Simulation summary

With HSE06, we obtain for Ruddlesden-Popper strontium orthotitanate a lattice parameter a of 3.884 Å, a unit-cell edge length c of 12.57 Å, a ρ of 5.027 g/cm^3, an average nearest-neighbor distance of 2.106 Å and a mean separation ⟨d⟩ between titanium and its 6 closest neighbors of 1.953 Å. When it is measured, a = 3.88, c = 12.6 Å (K2NiF4 type, X-ray diffraction) and the density is 4.7 g/cm³. With PET-OMat-S (machine-learned potential), we obtain for a neutral Nb-on-Ti antisite defect in TiNbCSn in P3̄m1, No. 164 (32 atoms per supercell, pure elements as reference) an E_form of 0.5 eV. Calculations on a neutral Si vacancy (site 5 of 6) in SnSi3C2Ge2 in Pm (32-atom cell, from the pure elements) with HSE06 (remark: doubtful: it includes the strain energy of another functional's geometry) yield an E_form of 3.1 eV. With SevenNet-l3i5 (machine-learned potential), we obtain for IrV₂Ti₂ in I4/mmm, No. 139 a formation energy of -0.5 eV per atom. With r2SCAN+D3(BJ), we obtain for a neutral C vacancy (site 1 of 6) in Ta3NbV2C6 in P3m1 (48-atom cell) an average DOS within approximately ±0.4 eV of the Fermi level of 0.390 states/eV per atom. With SCAN+rVV10, we obtain for a (010) thin film of barium disilicide (ca. 8 Å thick) (remark: doubtful: so small a gap may close between the k-points) a calculated E_g of 0.1 eV. Calculations on a neutral missing Pd atom (next to 2 In, 8 Pd and 2 Ti) in InPd₆Ti in P4/mmm, No. 123 (32 atoms per supercell, pure elements as reference) with LDA (remark: doubtful: it includes the strain energy of another functional's geometry) yield an E_form of 2.2 eV. Calculations on the Ru₅Ta (101̄0) surface in P6̄2m, No. 189 (8.2 Å thin film) with r2SCAN yield an average nearest-neighbor distance of 2.586 Å, a slab thickness d between the centres of the outermost atoms of 6.725 Å and a shortest interatomic contact of 2.515 Å. Calculations on RuOsMg₂O₈ in P2, No. 3 with HSE06 (remark: doubtful) yield a calculated E_g of 0.6 eV. Calculations on As substituting for N (next to 1 Ge and 3 Si) in SnGe2Si3N8 in R-3m (1 in 16) with SCAN (remark: doubtful: it includes the strain energy of another functional's geometry) yield a substitution energy E_sub of 4.5 eV. Calculations on Cu₂AgPS₄ in Pmn2₁, No. 31 with HSE06 yield a photon energy at which the absorption coefficient reaches 10 μm⁻¹ of 3.527 eV, a power reflection coefficient at 589 nm of 20.03 %, a n(589 nm) of 2.620, an imaginary part of the refractive index at 589 nm of 0.000, a n(193 nm) of 2.261 and an imaginary part of the refractive index at 193 nm of 1.128. With rev-vdW-DF2, we obtain for Hf-site Zr (10-fold site) in Ni₃Hf₄P₈ in P4̄m2, No. 115 (with 12.5% zirconium) an average DOS within approximately ±0.4 eV of the Fermi level of 0.426 states/eV per atom. With r2SCAN, we obtain for Cd₅Mg₃Si₄ in P4̄3m, No. 215 an average DOS within approximately ±0.4 eV of the Fermi level of 0.120 states/eV per atom and a ΔE_mix vs. Fm3̄m Mg₂Si and Fm3̄m Cd₂Si of -20.73 meV per atom. With HSE06, we obtain for the Sr₅SSe₄ (100) surface in I4/mmm, No. 139 (4.4 Å thin film) a calculated E_g of 3.2 eV. Calculations on the (110) surface of CoB in Pnma (3.9 Å film) with PBEsol+SOC yield an average DOS within approximately ±0.2 eV of the Fermi level of 0.795 states/eV per atom, a highest spin moment of any atom of 0.645 μ_B and a maximum absolute site-resolved orbital moment m_orb of 0.056 μ_B. Calculations on Ti substituting for Ge in Ge2N2O in Cm (1 in 12) with BLYP yield a calculated largest energy gap near the Fermi level of 3.024 eV and a calculated energy separation between the highest filled and lowest empty states of 3.024 eV.